With PET-OMAD-S+D3(BJ) (machine-learned potential), we obtain for hexagonal Ca3BAsO3 [P63/mmc] an elastic stiffness coefficient c44 of 38.97 GPa, a VRH Poisson's ratio of 0.211, a longitudinal wave velocity of the polycrystalline aggregate of 6.440 km/s, a transverse acoustic velocity v_T in polycrystalline form of 3.899 km/s and a Debye temperature from elastic constants of 509.9 K.

Calculations on tetragonal BeZnGe2As4 [I-42m] with DFT (PBEsol) yield an elastic stiffness coefficient c44 of 57.36 GPa, a VRH Poisson's ratio of 0.241, a longitudinal wave velocity of the polycrystalline aggregate of 5.057 km/s, a transverse acoustic velocity v_T in polycrystalline form of 2.954 km/s and a Debye temperature from elastic constants of 354.3 K.

With PET-OMat-S (machine-learned potential), we obtain for tetragonal Ti2MoSn [P4/mmm] an elastic stiffness coefficient c44 of 57.10 GPa, a VRH Poisson's ratio of 0.332, a longitudinal wave velocity of the polycrystalline aggregate of 5.195 km/s, a transverse acoustic velocity v_T in polycrystalline form of 2.604 km/s and a Debye temperature from elastic constants of 335.5 K.

Calculations on rhombohedral Sr2SbBr [R-3m] with PET-OMAD-S (machine-learned potential) yield an elastic stiffness coefficient c44 of 17.57 GPa, a VRH Poisson's ratio of 0.239, a longitudinal wave velocity of the polycrystalline aggregate of 3.197 km/s, a transverse acoustic velocity v_T in polycrystalline form of 1.873 km/s and a Debye temperature from elastic constants of 188.4 K.

Calculations on ScNiAs [F-43m] with r2SCAN meta-GGA yield an elastic stiffness coefficient c44 of 76.83 GPa, a VRH Poisson's ratio of 0.255, a longitudinal wave velocity of the polycrystalline aggregate of 6.086 km/s, a transverse acoustic velocity v_T in polycrystalline form of 3.491 km/s and a Debye temperature from elastic constants of 455.8 K.

With MACE-MPA-0 (machine-learned potential), we obtain for trigonal LaPtAsO6 [P312] an elastic stiffness coefficient c44 of 50.56 GPa, a VRH Poisson's ratio of 0.331, a longitudinal wave velocity of the polycrystalline aggregate of 5.577 km/s, a transverse acoustic velocity v_T in polycrystalline form of 2.806 km/s and a Debye temperature from elastic constants of 395.5 K.

With MACE-MPA-0 (machine-learned potential), we obtain for tetragonal VMnZn [I4mm] an elastic stiffness coefficient c44 of 85.09 GPa, a VRH Poisson's ratio of 0.261, a longitudinal wave velocity of the polycrystalline aggregate of 5.569 km/s, a transverse acoustic velocity v_T in polycrystalline form of 3.168 km/s and a Debye temperature from elastic constants of 446.1 K.

Calculations on tetragonal WPt4 [I4/m] with EAM (force field) yield an elastic stiffness coefficient c44 of 52.61 GPa, a max. Γ phonon freq. (computed cell) of 145.1 cm-1, a VRH Poisson's ratio of 0.420, a longitudinal wave velocity of the polycrystalline aggregate of 3.648 km/s, a transverse acoustic velocity v_T in polycrystalline form of 1.353 km/s and a Debye temperature from elastic constants of 182.8 K.

Calculations on SrAg2O2 [P-3m1] with SevenNet-0 (machine-learned potential) yield an elastic stiffness coefficient c44 of 26.67 GPa, a VRH Poisson's ratio of 0.361, a longitudinal wave velocity of the polycrystalline aggregate of 4.287 km/s, a transverse acoustic velocity v_T in polycrystalline form of 1.999 km/s and a Debye temperature from elastic constants of 260.9 K.

With DFT (PBEsol), we obtain for cubic ScAgPb [F-43m] an elastic stiffness coefficient c44 of 42.48 GPa, a VRH Poisson's ratio of 0.317, a longitudinal wave velocity of the polycrystalline aggregate of 3.735 km/s, a transverse acoustic velocity v_T in polycrystalline form of 1.933 km/s and a Debye temperature from elastic constants of 225.9 K.

Calculations on rhombohedral PtNi3O6 [R3] with DFT (PBEsol) yield an elastic stiffness coefficient c44 of 92.95 GPa, a largest local spin magnetic moment μ_spin of 1.251 μB, a VRH Poisson's ratio of 0.336, a longitudinal wave velocity of the polycrystalline aggregate of 6.404 km/s, a transverse acoustic velocity v_T in polycrystalline form of 3.182 km/s and a Debye temperature from elastic constants of 501.6 K.

With PET-OMAD-S (machine-learned potential), we obtain for rhombohedral NbTa2C2 [R-3m] an elastic stiffness coefficient c44 of 125.0 GPa, a VRH Poisson's ratio of 0.281, a longitudinal wave velocity of the polycrystalline aggregate of 5.683 km/s, a transverse acoustic velocity v_T in polycrystalline form of 3.135 km/s and a Debye temperature from elastic constants of 447.0 K.

Calculations on rhombohedral KGeBi [R3m] with DFT (PBEsol) yield an elastic stiffness coefficient c44 of 13.31 GPa, a VRH Poisson's ratio of 0.242, a longitudinal wave velocity of the polycrystalline aggregate of 2.922 km/s, a transverse acoustic velocity v_T in polycrystalline form of 1.704 km/s and a Debye temperature from elastic constants of 174.6 K.

Calculations on trigonal SnSi5 [P3m1] with GFN1-xTB (tight binding) yield an elastic stiffness coefficient c44 of 30.09 GPa, a VRH Poisson's ratio of 0.301, a Vickers hardness predicted by an empirical model of 5.286 GPa, a longitudinal wave velocity of the polycrystalline aggregate of 6.331 km/s, a transverse acoustic velocity v_T in polycrystalline form of 3.378 km/s and a Debye temperature from elastic constants of 392.9 K.

Calculations on trigonal BaSr2As2 [P-3m1] with MACE-MPA-0 (machine-learned potential) yield an elastic stiffness coefficient c44 of 24.77 GPa, a max. Γ phonon freq. (computed cell) of 146.4 cm-1, a VRH Poisson's ratio of 0.281, a longitudinal wave velocity of the polycrystalline aggregate of 3.545 km/s, a transverse acoustic velocity v_T in polycrystalline form of 1.957 km/s and a Debye temperature from elastic constants of 196.2 K.

With CHGNet 0.3.0+D3(BJ) (machine-learned potential), we obtain for trigonal BaSnWO6 [P312] an elastic stiffness coefficient c44 of 26.69 GPa, a VRH Poisson's ratio of 0.344, a longitudinal wave velocity of the polycrystalline aggregate of 4.131 km/s, a transverse acoustic velocity v_T in polycrystalline form of 2.013 km/s and a Debye temperature from elastic constants of 267.5 K.